{"formula": "β-SiC", "case": "silicon-site gallium (Ga(Si)), 1×10²⁰ cm⁻³ of defects in the -1 charge state, neglecting phonon-carrier scattering", "xc": "HSE06 (partly with r2SCAN force constants) + T-matrix and Boltzmann transport", "remark": "the same calculation in r2SCAN missed its lab check on dopants that give free carriers; the defect's scattering is probably a little low; may not be converged in the phonon mesh", "lattice thermal conductivity at 200 K [W/(m K)]": 385, "lattice thermal conductivity at 400 K [W/(m K)]": 202, "lattice thermal conductivity at 600 K [W/(m K)]": 142}